Simulation summary

With HSE, we obtain for triclinic GdSc5TeO12 [P1, #1] a mean electron mass of 1.19 m_e.

Calculations on MgNbVO2F8 [Cm] (+2.4% uniaxial strain along [100]) with HSE06+D3(BJ) yield a calculated smallest direct gap of 4.800 eV, an energy relative to the unstrained cell of 1.245 meV/atom and a uniaxial stress, positive in tension of 1.115 GPa.

With r²SCAN, we obtain for trigonal LaCu2InO4 (lanthanum copper indium oxide) [P-3m1, #164] (-3% biaxial strain parallel to (0001)) (remark: without LO-TO splitting) a top optical phonon of 714 cm-1.

Calculations on TiSnS2Se2 [P-3m1] with revTPSS (remark: doubtful: the gap is so narrow that the bands may be crossed or inverted) yield a calculated smallest direct gap of 0.173 eV.

Calculations on tetragonal Ti-Rh-Al compound TiRhAl5 [P4/mmm, #123] with r²SCAN yield a calculated band gap of 0.00 eV.

Calculations on tetragonal Rh-Pd-Al compound Rh2PdAl3 [P4/mmm, #123] with PET-OMAD-S (machine-learned potential) yield a bulk modulus of 177 GPa.

Calculations on monoclinic Sc2SSe2 [C2/m, #12] with r2SCAN+D3(BJ) yield a hole mass (harmonic mean over directions) of 0.409 m_e.

Calculations on orthorhombic Sr4SeTe2S [Cmmm, #65] with GGA-PBEsol yield a hole mass (harmonic mean over directions) of 0.360 m_e, a shear modulus (Hill average) of 25.61 GPa, a Young's modulus (Hill average) of 63.53 GPa, a highest zone-centre vibration of the computed cell of 175.4 cm⁻¹, an energy of mixing from Sr4SeTe3 and Sr4SeS3 in the Cmmm structure of 56.06 meV/atom and a Poisson's ratio (Hill average) of 0.240.

Calculations on monoclinic KSeO2H [P2_1/m, #11] with GGA-PBEsol yield a bulk modulus of 19 GPa.

With HSE, we obtain for cubic Ir-Cu-Pt compound Ir2CuPt [Fm-3m, #225] a density of states within about 0.2 eV of the Fermi level of 0.945 states/eV per atom and a mean Fermi velocity of 2.698 10⁵ m/s.

With GGA-PBEsol, we obtain for tetragonal AgZnPO4 (silver zinc phosphate) [I-4, #82] (remark: doubtful) a hole mass (harmonic mean over directions) of 1.873 m_e.

With PET-OMat-S (machine-learned potential), we obtain for zinc-blende SiGe [F-43m, #216] (+0.75% strain applied along the [110] axis) an energy relative to the unstrained cell of 0.421 meV/atom and a uniaxial stress, positive in tension of 0.913 GPa.

Calculations on SrSn4Se5 [Immm] (-2% uniaxial strain along [010]) with r²SCAN yield a calculated band gap of 0.29 eV.

Calculations on tetragonal Mg-Sc-Zn compound MgSc2Zn [P4mm, #99] with GGA-PBEsol yield a calculated band gap of 0.00 eV.

Calculations on Ti5Mo [P-1] with OFR2 yield a volume of 16.5 Å³/atom.

Calculations on tetragonal SrNi2Ge2 (strontium nickel germanide) [I4/mmm, #139] with SG4 yield a volume of 17.3 Å³/atom.

Calculations on fluorite-type CoSi2 [Fm-3m] with GGA-PBEsol yield a density of states within about 0.2 eV of the Fermi level of 0.343 states/eV per atom, a mean Fermi velocity of 7.513 10⁵ m/s, a Drude plasma energy (mean over directions) of 6.443 eV and a resistivity times mean free path, ρλ (mean over directions) of 9.286 10⁻¹⁶ Ω m². In the lab, it shows a plasma energy of 5.8 eV (optical).

Calculations on orthorhombic BaCaBeSb2 (barium calcium beryllium antimonide) [Cmc2_1, #36] with r²SCAN yield a calculated band gap of 0.44 eV.

Calculations on B5N2P2As [Imm2] with r²SCAN (remark: without LO-TO splitting) yield a top optical phonon of 933 cm-1.

With mBEEF, we obtain for tetragonal GaBN2 [P-4m2, #115] a volume of 8.4 Å³/atom.

With GGA-PBEsol, we obtain for rhombohedral Hf2CSb [R-3m, #166] a density of states within about 0.2 eV of the Fermi level of 0.524 states/eV per atom, a mean Fermi velocity of 5.481 10⁵ m/s, a shear modulus (Hill average) of 49.43 GPa, a Young's modulus (Hill average) of 133.4 GPa, an elastic constant C11 of 207.8 GPa and an elastic constant C12 of 117.5 GPa.

With WC, we obtain for tetragonal MgZnO2 (magnesium zinc oxide) [P4/nmm, #129] a volume of 9.6 Å³/atom.

With GGA-PBEsol, we obtain for tetragonal La-Ni-Ga compound LaNi2Ga2 [I4/mmm, #139] an energy of formation of -0.54 eV/atom.

With TPSS, we obtain for Na2MoF5 [P4/mmm] (remark: not the ground state) a mean electron mass of 0.63 m_e.

Calculations on Mo6RuCu [Pm-3] with MACE-MPA-0 (machine-learned potential) (remark: without LO-TO splitting) yield a top optical phonon of 183 cm-1.

With GGA-PBEsol, we obtain for tetragonal Mn-Fe-Al compound Mn3FeAl4 [P4/mmm, #123] a lattice constant a of 2.830 Å, a lattice constant c of 12.20 Å, a density of 5.585 g/cm³ and a mean distance to the nearest neighbour of 2.497 Å.

Calculations on Ga3AlPBi3 [Pmm2] with HSE yield a volume of 28.7 Å³/atom.

Calculations on MnCo2Pb [Fm-3m] with GGA-PBEsol (remark: without LO-TO splitting) yield a top optical phonon of 225 cm-1.

Calculations on tetragonal Ga-Pb compound Ga4Pb [I4/m, #87] with r²SCAN yield a density of 7.781 g/cm³, a mean distance to the nearest neighbour of 2.901 Å, a lattice constant a of 8.044 Å, a lattice constant c of 3.207 Å and a mean distance from the Ga site to its 12 nearest neighbours of 3.066 Å.

Calculations on TiPt2In [P4/mmm] with GGA-PBEsol yield a lowest optical phonon at the zone centre (negative if imaginary) of 83.11 cm⁻¹.

Calculations on Ge4TeSe3 [R3m] with GGA-PBEsol yield a volume of 23.3 Å³/atom.

Calculations on tetragonal Ag-Pt compound AgPt [P4/nmm, #129] (constrained to the RuPt lattice) with WC yield a density of states within about 0.2 eV of the Fermi level of 0.787 states/eV per atom and a mean Fermi velocity of 4.490 10⁵ m/s.